Computed values

S8TiZr3 [No. 166], two-dimensional (2D) nanosheet, 3 layers by HSE12s => theoretical energy gap 1.46 eV
TiAl3-type Pd3Ta, Sc atom occupying a Pd lattice site (site 1 of 2), 1 in 27 by r²SCAN+SOC => density of states N(E) averaged over approximately EF ± 0.4 eV 0.441 states/eV per atom
Hf3Pd2Ru, slab model of the (110) surface, about 9 Å thick, with Pt for the outermost Pd by PBEsol => density of states N(E) averaged over approximately EF ± 0.2 eV 0.783 states/eV per atom
Fe2Se2Tl [No. 139], Cu atom occupying a Fe lattice site, 1 in 10 by WC (remark: doubtful: the cells may differ in a second way, such as a distortion that only some of them made, so their differences needn't come from the stated change) => density of states N(E) averaged over approximately EF ± 0.4 eV 0.530 states/eV per atom, spin polarization near the Fermi level -38.40 %
CuGaNiRh [No. 216] by optB88-vdW => density of states N(E) averaged over approximately EF ± 0.2 eV 0.332 states/eV per atom, Fermi-surface average of vF 5.257 10⁵ m/s
Ag2Al2Ba [No. 129], (100) slab, 9.2 Å film by PBEsol => workfunction 3.38 eV
Cu4SnZn [No. 216], Ga atom occupying a Sn lattice site, 1 in 4 by SevenNet-l3i5 (machine-learned potential) => substitution energy 0.00 eV
Ta2Nb3VC3 [P3m1], neutral Nb-on-Ta antisite (site 2 of 2), 36-atom cell by optB88-vdW => density of states N(E) averaged over approximately EF ± 0.4 eV 0.477 states/eV per atom